Mg4Ta3NbN8 [R-3m] was studied in DFT (r2SCAN), where its intraband plasma frequency equals 5.16 eV, its Fermi-surface rms average of vF equals 6.31 ×10⁵ m/s, its bulk resistivity × electron mean free path equals 12.1 ×10⁻¹⁶ Ω m², its lowest plasma frequency ωp equals 2.63 eV, its maximum Drude plasma frequency equals 6.05 eV and its product of bulk resistivity and mean free path (ρ0λ) along the optimal axis equals 8.91 ×10⁻¹⁶ Ω m². Within DFT (r2SCAN), tetragonal TaNb₄Mo₅ [P4/mmm, No. 123] is found to have an intraband plasma frequency of 7.79 eV, a Fermi-surface rms average of vF of 8.30 ×10⁵ m/s, a bulk resistivity × electron mean free path of 7.14 ×10⁻¹⁶ Ω m², a lowest plasma frequency ωp of 7.31 eV, a maximum Drude plasma frequency of 8.01 eV and a product of bulk resistivity and mean free path (ρ0λ) along the optimal axis of 6.73 ×10⁻¹⁶ Ω m². rhombohedral Ti₃Ru₄Ga [R3̄m, No. 166] was studied in DFT (r2SCAN), where its intraband plasma frequency equals 3.78 eV, its Fermi-surface rms average of vF equals 3.71 ×10⁵ m/s, its bulk resistivity × electron mean free path equals 14.5 ×10⁻¹⁶ Ω m², its lowest plasma frequency ωp equals 3.72 eV, its maximum Drude plasma frequency equals 3.88 eV and its product of bulk resistivity and mean free path (ρ0λ) along the optimal axis equals 13.4 ×10⁻¹⁶ Ω m². rhombohedral CuAuO₂ [R3̄m, No. 166] was studied in DFT (r2SCAN), where its intraband plasma frequency equals 1.35 eV, its Fermi-surface rms average of vF equals 2.23 ×10⁵ m/s, its bulk resistivity × electron mean free path equals 77.4 ×10⁻¹⁶ Ω m², its lowest plasma frequency ωp equals 0.87 eV, its maximum Drude plasma frequency equals 1.54 eV and its product of bulk resistivity and mean free path (ρ0λ) along the optimal axis equals 63.9 ×10⁻¹⁶ Ω m². tetragonal CaRh₂Zn₂B [P4/mmm, No. 123] was studied in DFT (r2SCAN), where its intraband plasma frequency equals 4.15 eV, its Fermi-surface rms average of vF equals 5.33 ×10⁵ m/s, its bulk resistivity × electron mean free path equals 16.1 ×10⁻¹⁶ Ω m², its lowest plasma frequency ωp equals 4.05 eV, its maximum Drude plasma frequency equals 4.34 eV and its product of bulk resistivity and mean free path (ρ0λ) along the optimal axis equals 15.2 ×10⁻¹⁶ Ω m². monoclinic La₃Ag₃Al [C2/m, No. 12] was studied in DFT (r2SCAN), where its intraband plasma frequency equals 2.32 eV, its Fermi-surface rms average of vF equals 2.43 ×10⁵ m/s, its bulk resistivity × electron mean free path equals 24.5 ×10⁻¹⁶ Ω m², its lowest plasma frequency ωp equals 1.90 eV, its maximum Drude plasma frequency equals 2.88 eV and its product of bulk resistivity and mean free path (ρ0λ) along the optimal axis equals 16.6 ×10⁻¹⁶ Ω m². Within DFT (r2SCAN), tetragonal Ca₅AgAl₂ [I4/mcm, No. 140] is found to have an intraband plasma frequency of 2.43 eV, a Fermi-surface rms average of vF of 3.06 ×10⁵ m/s, a bulk resistivity × electron mean free path of 27.5 ×10⁻¹⁶ Ω m², a lowest plasma frequency ωp of 2.30 eV, a maximum Drude plasma frequency of 2.67 eV and a product of bulk resistivity and mean free path (ρ0λ) along the optimal axis of 25.1 ×10⁻¹⁶ Ω m². Ti3Mn2Co [P4/mmm] was studied in DFT (r2SCAN), where its intraband plasma frequency equals 4.21 eV, its Fermi-surface rms average of vF equals 3.92 ×10⁵ m/s, its bulk resistivity × electron mean free path equals 12.0 ×10⁻¹⁶ Ω m², its lowest plasma frequency ωp equals 3.35 eV, its maximum Drude plasma frequency equals 4.58 eV and its product of bulk resistivity and mean free path (ρ0λ) along the optimal axis equals 9.90 ×10⁻¹⁶ Ω m².